Calculated properties

Within r²SCAN, La5Bi2O12 (C2/m, No. 12) is found to have an electrons per atom (filled shells, La 5d) of 1.1, a band centre from the Fermi level (filled shells, La 5d) of -3.55 eV, an electrons per atom (filled shells, La 4f) of 0.2, a band centre from the Fermi level (filled shells, La 4f) of -2.80 eV, an electrons per atom (filled shells, Bi 6s) of 1.2 and a band centre from the Fermi level (filled shells, Bi 6s) of -10.32 eV.
Sr2Pd3Bi4 (I4/mmm) was studied in r²SCAN+rVV10, where its electrons per atom (filled shells, Pd 4d) equals 9.4, its band centre from the Fermi level (filled shells, Pd 4d) equals -3.07 eV, its electrons per atom (filled shells, Bi 6s) equals 1.8, its band centre from the Fermi level (filled shells, Bi 6s) equals -11.20 eV, its electrons per atom (filled shells, Bi 6p) equals 3.6 and its band centre from the Fermi level (filled shells, Bi 6p) equals -2.87 eV.